Calculated properties

crystal, symmetry, case, theory, remark, result
LaIr₂Ge₂, "P4/nmm, #129", -, r2SCAN, -, net magnetization 0.0 Bohr magnetons per atom
eulytine (Bi₄Si₃O₁₂), -, -, r2SCAN, -, shear modulus μ 56 GPa; modulus of elasticity 130 GPa
TbBr, "R-3m, #166", -, r2SCAN+D4, 4f moments left out, "largest atom-resolved magnetic moment 0.13 μ_B; magnetic polarization J 0.00 T; lowest energy among non-FM spin configurations, referenced to FM -13 meV per magnetic atom"
hexagonal GdInO₃, -, -, r2SCAN, -, E_f -2.8 eV/atom
ZrGe₂O₆, "P-31m, #162", -, Boltzmann equation in r2SCAN, -, "fraction of the phonon thermal conductivity carried by interband tunneling at 300 K (r2SCAN BTE) 3.00 %; r2SCAN Boltzmann-transport lattice thermal conductivity anisotropy (highest/lowest direction) at 300 K 1.12; worst-direction phonon thermal conductivity kph at 300 K (Boltzmann transport, r2SCAN) 15.90 W m⁻¹ K⁻¹; r2SCAN average phonon linewidth-to-frequency ratio at 300 K 1.2 %; BTE-calculated mean phonon thermal conductivity κph at 300 K using the r²SCAN functional 17.13 W m⁻¹ K⁻¹"
AlSiS, "R-3m, #166", "temperature: 900, bands: hse06, carriers: electrons, doping: 19", phonons at Γ and the response to a field (r2SCAN+rVV10), -, total (electronic + ionic) dielectric constant passed to AMSET 8.4; effective polar optical phonon energy 50 meV
Hf₂AlC MAX phase, "P6₃/mmc, #194", -, LDA, -, K0 150 GPa
Ti₃NbC₄, "Cmmm, #65", -, isotropic Eliashberg theory in r2SCAN, -, isotropic Eliashberg Tc 0.9 K